Calculated properties

Compound	Space group	Case	Method	Remark	Result
Ge3Mo2Nb2Si5	Amm2, #38	neutral vacant Ge site (Va_Ge) (site 3 of 3), 36-site supercell	optB88-vdW	-	electronic DOS in a window of about ±0.4 eV centered on the Fermi energy 0.396 states/eV per atom
N3NbTa2	P-62c, #190	vanadium substitutional on Ta (6-fold site), 25% V doping	WC	-	electronic DOS in a window of about ±0.4 eV centered on the Fermi energy 0.166 states/eV per atom
Ti2SiGe	P2/m	under +1.5% of biaxial strain in the (001) plane (on the ordered crystal's own axes)	DFT-PBE	-	electronic DOS in a window of about ±0.4 eV centered on the Fermi energy 0.637 states/eV per atom
Al2CaSi2	P-3m1, #164	Ge substitutional on Si (Ge_Si), 1 out of 12	DFT-PBEsol	-	electronic DOS in a window of about ±0.4 eV centered on the Fermi energy 0.149 states/eV per atom
NbWS2Se2	P-6m2	Cl substituting for Se, 12.5% Cl	GFN1-xTB (tight binding)	-	electronic DOS in a window of about ±0.4 eV centered on the Fermi energy 0.421 states/eV per atom
NbSe4W	P-6m2, #187	Bi substitutional on W (Bi_W), 1 out of 4	r²SCAN+D3(BJ)	-	electronic DOS in a window of about ±0.4 eV centered on the Fermi energy 0.492 states/eV per atom
Ir3Ru7	P3m1, #156	-	DFT-PBE	-	electronic DOS in a window of about ±0.4 eV centered on the Fermi energy 0.850 states/eV per atom
Y-123 (Ba2Cu3O7Y)	-	-	DFT-r2SCAN	-	electronic DOS in a window of about ±0.4 eV centered on the Fermi energy 0.246 states/eV per atom
MoAlGe	P3212	-	revTPSS	-	electronic DOS in a window of about ±0.4 eV centered on the Fermi energy 0.473 states/eV per atom
ordered Ta0.5Nb0.5N	Pmm2, #25	C substitutional on N (C_N) (next to 4 Nb and 2 Ta), 1 out of 16	DFT-PBEsol	doubtful: the average over energy may be far from the value at the Fermi level itself, and can even change the other way	electronic DOS in a window of about ±0.4 eV centered on the Fermi energy 0.173 states/eV per atom
hexagonal FeTe	P63/mmc, #194	neutral vacant Te site (Va_Te), 32-site supercell	DFT-PBE	-	electronic DOS in a window of about ±0.4 eV centered on the Fermi energy 1.045 states/eV per atom; spin polarization P close to the Fermi level -40.21 %; total magnetic moment per cell 33.13 μ_B; highest spin moment of any atom 2.195 μ_B
ordered Ta0.5Nb0.5C	R-3m, #166	neutral Nb-on-Ta antisite (Nb_Ta), 28-site supercell	DFT-PBE	-	electronic DOS in a window of about ±0.4 eV centered on the Fermi energy 0.335 states/eV per atom
Zr2Al	I4/mcm	under -0.8% of biaxial strain in the (001) plane	DFT-PBE	-	electronic DOS in a window of about ±0.4 eV centered on the Fermi energy 1.054 states/eV per atom
IrPt3Si4	Pm, #6	Ga substitutional on Pt (Ga_Pt) (site 2 of 3), 16.7% Ga doping	DFT-r2SCAN	-	electronic DOS in a window of about ±0.4 eV centered on the Fermi energy 0.230 states/eV per atom
ordered Bi2Te0.5Se0.5	P-3m1, #164	-	DFT-PBEsol	-	electronic DOS in a window of about ±0.4 eV centered on the Fermi energy 0.464 states/eV per atom
Se4SnTa	P2/m, #10	-	rev-vdW-DF2	-	electronic DOS in a window of about ±0.4 eV centered on the Fermi energy 0.378 states/eV per atom
Al5Cu3Ni2	Cm, #8	Co substitutional on Ni (Co_Ni) (12-fold site), 16.7% Co doping	DFT-PBEsol	-	electronic DOS in a window of about ±0.4 eV centered on the Fermi energy 0.324 states/eV per atom
MoRuAl4	Cmmm	-	r²SCAN+rVV10	-	electronic DOS in a window of about ±0.4 eV centered on the Fermi energy 0.810 states/eV per atom
Ba3C	P63/mcm, #193	Zr substitutional on Ba (Zr_Ba), 16.7% Zr doping	DFT-PBE	-	electronic DOS in a window of about ±0.4 eV centered on the Fermi energy 1.030 states/eV per atom
zinc-blende BiGa	-	Sn substitutional on Bi (Sn_Bi), 1 out of 16	AM05	-	electronic DOS in a window of about ±0.4 eV centered on the Fermi energy 0.188 states/eV per atom
PtNi3Si4	Pm	neutral Si-on-Ni antisite (site 3 of 3), 32-atom cell	DFT-PBEsol	-	electronic DOS in a window of about ±0.4 eV centered on the Fermi energy 0.319 states/eV per atom
HfPt2SeTe5	P3m1, #156	-	optB88-vdW	-	electronic DOS in a window of about ±0.4 eV centered on the Fermi energy 0.315 states/eV per atom
Ca2Ge2Sn	P4/mbm, #127	-	AM05	-	electronic DOS in a window of about ±0.4 eV centered on the Fermi energy 0.403 states/eV per atom
CHf2N	P4/mmm, #123	Cl substitutional on N (Cl_N), 1 out of 8	DFT-PBE	-	electronic DOS in a window of about ±0.4 eV centered on the Fermi energy 0.233 states/eV per atom
orthorhombic GeNi	Pnma, #62	(010) facet, t_film = 3.4 Å	DFT-PBEsol	-	electronic DOS in a window of about ±0.4 eV centered on the Fermi energy 0.693 states/eV per atom
half-Heusler MnNiSb	F-43m, #216	neutral Mn-on-Ni antisite (Mn_Ni), 24-site supercell	DFT-PBEsol	doubtful	electronic DOS in a window of about ±0.4 eV centered on the Fermi energy 0.339 states/eV per atom; spin polarization P close to the Fermi level 72.08 %; total magnetic moment per cell 29 μ_B; highest spin moment of any atom 3.601 μ_B
CoFe	R-3m, #166	Ni substitutional on Fe (Ni_Fe), 1 out of 16	DFT-PBEsol	-	electronic DOS in a window of about ±0.4 eV centered on the Fermi energy 1.154 states/eV per atom; spin polarization P close to the Fermi level -39.79 %; total magnetic moment per cell 63.93 μ_B; highest spin moment of any atom 2.459 μ_B
Ga3Hf3Nb2	P63/mcm, #193	neutral vacant Nb site (Va_Nb), 32-site supercell	DFT (LDA)	-	electronic DOS in a window of about ±0.4 eV centered on the Fermi energy 0.676 states/eV per atom
ordered Al0.75In0.25	Pm-3m, #221	-	DFT-PBEsol	-	electronic DOS in a window of about ±0.4 eV centered on the Fermi energy 0.456 states/eV per atom
CoV3	Pm-3n, #223	-	DFT-PBEsol	-	electronic DOS in a window of about ±0.4 eV centered on the Fermi energy 0.984 states/eV per atom
NbSe2	P63/mmc, #194	neutral H interstitial (H_i), 24-site supercell	revTPSS	doubtful	electronic DOS in a window of about ±0.4 eV centered on the Fermi energy 0.569 states/eV per atom
MoSi3C4	P3m1	neutral Mo-on-Si antisite (site 2 of 3), 32-atom cell	DFT-PBE	-	electronic DOS in a window of about ±0.4 eV centered on the Fermi energy 0.357 states/eV per atom